Computed values

At the DFT-LDA level, Hf2 S1 Se5 Zr1 (P3m1) shows an energy of formation of -1.39 eV per atom.
At the DFT (PBEsol) level, Sc2In2GaN5 (R3m) shows a lattice constant a of 3.189 Å, a lattice constant c of 38.73 Å, a density of 6.710 g/cm³ and a mean distance to the nearest neighbour of 2.232 Å.